Calculated properties

baddeleyite-type hafnium oxide, Os_Hf defect, spin state with total moment 2 μB for defect charge +2 and 3 μB for defect charge +1 by HSE06 hybrid DFT (remark: a lower electronic state was found; the carrier changes its orbital on the way; the host also self-traps holes; from an extrapolated curve; such barriers missed their lab check, and real ones can be far lower) -> classical barrier for hole capture at charge state +1 (configuration-coordinate diagram) 0.00 eV